Computed values

With DFT-PBEsol, we obtain for ZnSiO3 (Pnma) a direction-averaged optical dielectric constant of 4.071 and a polarization-averaged long-wavelength refractive index of 2.018. As measured, ZnSiO3 (amorphous) has a refractive index of 1.65 (at 589 nm).
Calculations on Au3Al3Se5S (Cm) with DFT-PBEsol yield a direction-averaged optical dielectric constant of 8.728 and a polarization-averaged long-wavelength refractive index of 2.954.
With DFT-PBEsol, we obtain for K2SBr5Cl (I4mm) a direction-averaged optical dielectric constant of 5.097 and a polarization-averaged long-wavelength refractive index of 2.258.
Calculations on FrCsKNbO4 (I-4) with DFT-PBEsol yield a direction-averaged optical dielectric constant of 3.060, a polarization-averaged long-wavelength refractive index of 1.749 and a birefringence n∥ − n⊥ relative to the optic axis of -0.009.
With DFT-PBEsol, we obtain for Ca3Bi3As2PSe3 (Cm) (remark: doubtful) a direction-averaged optical dielectric constant of 15.00 and a polarization-averaged long-wavelength refractive index of 3.873.
With DFT-PBEsol, we obtain for SrCaW2O8 (P2) a direction-averaged optical dielectric constant of 4.179 and a polarization-averaged long-wavelength refractive index of 2.044.
With DFT-PBEsol, we obtain for SrAcO2I (I4mm) a direction-averaged optical dielectric constant of 4.340 and a polarization-averaged long-wavelength refractive index of 2.083.
Calculations on Sn2PbTeO4Br2 (Amm2) with DFT-PBEsol yield a direction-averaged optical dielectric constant of 7.282 and a polarization-averaged long-wavelength refractive index of 2.699.
With DFT (LDA), we obtain for LiTaIrAl (F-43m) (remark: doubtful) a direction-averaged optical dielectric constant of 21.54 and a polarization-averaged long-wavelength refractive index of 4.641.
With r2SCAN+D3(BJ)-ATM, we obtain for BaCuAsS4 (I-4) a direction-averaged optical dielectric constant of 6.307 and a polarization-averaged long-wavelength refractive index of 2.511.
Calculations on BeZnTeSe (Pmc21) with DFT-PBEsol yield a direction-averaged optical dielectric constant of 7.524 and a polarization-averaged long-wavelength refractive index of 2.743.
Calculations on AlVO4 (F-43m) with EV93 yield a direction-averaged optical dielectric constant of 2.517, a polarization-averaged long-wavelength refractive index of 1.587 and a birefringence n∥ − n⊥ relative to the optic axis of 0.000.